compound, case, theory, remark, result
α-cristobalite SiO₂(101) at a hydroxyl coverage of 4.9 nm⁻² (one OH per silanol Si), "reaction O-Al(iBu)2* → O-AlH(iBu)* + Me2C=CH2 (β-hydride elimination; following O-H* + Al(iBu)3 → O-Al(iBu)2* + isobutane; the grafted Al is bonded to one O and one OH of the surface), 1.63 nm² cell", HSE06-D3(BJ)//r²SCAN+rVV10, -, "calculated gap of the thin slab with its surface states (before the step) 5.10 eV; highest occupied level of the slab (before the step, relative to vacuum) -6.52 eV; lowest unoccupied level of the slab (before the step, relative to vacuum) -1.42 eV; calculated gap of the thin slab with its surface states (at the transition state) 4.90 eV; calculated gap of the thin slab with its surface states (after the step, with any gaseous product gone) 6.08 eV; highest occupied level of the slab (after the step, with any gaseous product gone, relative to vacuum) -7.46 eV"
hydroxylated monoclinic HfO₂(1̄11) surface bearing 2.3 terminal OH and 2.3 bridging OH per nm², "reaction O-BCl2* + H2O → O-BCl(OH)* + HCl (co-reactant's ligand exchange; following O-H* + BCl3 → O-BCl2* + HCl; the grafted B is bonded to two O of the surface), 1.31 nm² cell", r²SCAN+rVV10, the reference surface relaxed to a lower form, calculated gap of the thin slab with its surface states (before the step) 4.85 eV
Ge(110) with a monolayer of H (one on each outermost Ge atom), "etch step (*Ge)(*GeH)2GeCl + HCl(g) → (*GeH)2GeCl2 + *GeH (HCl breaking the Ge-Ge back bond), 1.36 nm² cell", HSE06-D3(BJ)//r²SCAN+rVV10, "its k-points omit Γ, so the gap may be too wide", "calculated gap of the thin slab with its surface states (before the step) 2.47 eV; highest occupied level of the slab (before the step, relative to vacuum) -5.38 eV; lowest unoccupied level of the slab (before the step, relative to vacuum) -2.90 eV; calculated gap of the thin slab with its surface states (at the transition state) 1.56 eV; calculated gap of the thin slab with its surface states (with the products adsorbed) 2.43 eV"
pristine β-Si₃N₄(0001), "etch step *NH2 + *NH → *N + NH3(g) (NH3 forming from NH2 and a neighbouring NH; once the site has reacted with 3 HBr), 1.50 nm² cell", r²SCAN+rVV10, "the initial surface may have a lower form; the surface is metastable, as it has a lower form", calculated gap of the thin slab with its surface states (before the step) 2.44 eV
Si₀.₅Ge₀.₅(100)(2×1) with two Cl per dimer (one on each atom), "etch step (*Si)2(*SiCl)GeCl + HCl(g) → (*Si)(*SiCl)GeCl2 + *SiH (HCl breaking the Ge-Si back bond), at the Ge that starts bonded to Cl at 2.16, Si at 2.40, Si at 2.41 and Si at 2.46 Å, whose 2.41 Å bond breaks, 1.22 nm² cell", HSE06-D3(BJ)//r²SCAN+rVV10, "its k-points omit Γ, so the gap may be too wide; one random arrangement of the alloy", "calculated gap of the thin slab with its surface states (before the step) 1.89 eV; highest occupied level of the slab (before the step, relative to vacuum) -6.59 eV; lowest unoccupied level of the slab (before the step, relative to vacuum) -4.69 eV; calculated gap of the thin slab with its surface states (at the transition state) 1.61 eV; calculated gap of the thin slab with its surface states (with the products adsorbed) 1.94 eV"
Cl-terminated Si(100)-(2×1) (one Cl per dimer atom), "etch step (*Si)2(*SiCl)SiCl + Cl2(g) → (*Si)2SiCl2 + *SiCl2 (Cl2 breaking the Si-Si dimer bond; biaxially strained by +2%), 1.23 nm² cell", HSE06-D3(BJ)//r²SCAN+rVV10, "its k-points omit Γ, so the gap may be too wide", "calculated gap of the thin slab with its surface states (before the step) 1.91 eV; highest occupied level of the slab (before the step, relative to vacuum) -6.67 eV; lowest unoccupied level of the slab (before the step, relative to vacuum) -4.76 eV; calculated gap of the thin slab with its surface states (with the products adsorbed) 2.02 eV"
"amorphous Si2N2O with 1.7 NH2, 3.4 OH and 3.4 NH per nm²", "etch step (*N)(*O)2Si(NH2) + HCl(g) → (*N)(*O)2SiCl + NH3(g) (HCl replacing NH2), at the Si that starts bonded to O at 1.63, O at 1.64, N at 1.71 and N at 1.72 Å, whose 1.71 Å bond breaks, 1.18 nm² cell", HSE06-D3(BJ)//r²SCAN+rVV10, "one patch of a glass that a learned potential made; one site of one small amorphous model; the saddle covers only a later part of the step; the surface is metastable, as it has a lower form", calculated gap of the thin slab with its surface states (at the transition state) 5.04 eV